VPd<sub>6</sub>Sb (space group P4/mmm, no. 123), neutral palladium vacancy (Vac<sub>Pd</sub>) (next to 8 Pd and 4 Sb), 32-atom cell by r2SCAN -> D(E) averaged from about 0.4 eV below to about 0.4 eV above E<sub>F</sub> 0.684 states/eV per atom, spin polarization near E<sub>F</sub> 44.43 %, total spin magnetic moment of the cell 7.95 μ_B, largest local spin magnetic moment μ<sub>spin</sub> 1.985 μ_B
NiAuSn6 (space group C2/m) by r2SCAN -> lattice parameter a 13.32 Å, b-axis length 9.306 Å, c-axis lattice parameter 9.399 Å
Ti<sub>2</sub>WAl (space group Fm-3m, no. 225), neutral tungsten on the aluminum site (WAl), 32-atom cell, from the pure elements by TM (remark: doubtful: it includes the strain energy of another functional's geometry) -> energy of formation 1.44 eV
Ta5Si3 (space group Fmmm), Ag substituting for Ta (11-fold site), 1 in 20 by r2SCAN -> lattice parameter a 9.253 Å, b-axis length 9.244 Å, c-axis lattice parameter 11.87 Å, mean dopant–neighbour distance over the 11 closest atoms 2.890 Å, volumetric strain based on volume per atom 0.456 %
ordered LiYI<sub>0.5</sub>Br<sub>3.5</sub> (space group Cm, no. 8) by LDA (remark: doubtful) -> electron band mass 0.99 m_0
HfSrB₂C₂ (space group P3̄m1, No. 164) by LDA -> D(E) averaged from about 0.4 eV below to about 0.4 eV above E<sub>F</sub> 0.186 states/eV per atom
Pt<sub>3</sub>Sn(0001) (space group P6<sub>3</sub>/mmc, no. 194), 4.6 Å film by r2SCAN -> D(E) averaged from about 0.2 eV below to about 0.2 eV above E<sub>F</sub> 1.012 states/eV per atom
Ba<sub>3</sub>Sr<sub>2</sub>Pt(100) (space group Immm, no. 71), 8.8 Å film by v2-sregTM -> D(E) averaged from about 0.2 eV below to about 0.2 eV above E<sub>F</sub> 1.021 states/eV per atom
CaSc2In9 (space group P4/mmm), neutral Ca interstitial, 24-atom cell by PBEsol -> D(E) averaged from about 0.4 eV below to about 0.4 eV above E<sub>F</sub> 0.461 states/eV per atom
ordered Cd<sub>0.5</sub>Hg<sub>0.5</sub>Te(001) (space group Pnma, no. 62), 6.0 Å film by PBEsol -> electron affinity (EA) 4.15 eV
triclinic CuWO<sub>4</sub> (space group P-1, no. 2) by r2SCAN (remark: not the ground state) -> calculated energy band gap 0.81 eV [measured: band gap 2.3 eV]
Ni<sub>3</sub>AuBi<sub>8</sub> (space group R-3, no. 148) by HSE06 -> calculated energy band gap 0.00 eV